Simulation summary

formula; symmetry; system; functional; result
Na3Sr3AsSb2; #189; -; DFT-HSE06; lowest zone-centre optic mode frequency (negative when imaginary) 84.12 cm^-1
BiMoN3; #63; using the YMoN3 cell parameters; DFT-r2SCAN; lowest zone-centre optic mode frequency (negative when imaginary) 38.92 cm^-1
ZnAlBSe4; #82; -; DFT-PBEsol; "lowest zone-centre optic mode frequency (negative when imaginary) 82.62 cm^-1; ε∞ (isotropic average) 6.996; static refractive index n(0) averaged over directions 2.645; signed birefringence (nε − nω) 0.015"
Ti2Ag; #139; -1% uniaxial deformation along [100]; EAM (force field); lowest zone-centre optic mode frequency (negative when imaginary) 109.6 cm^-1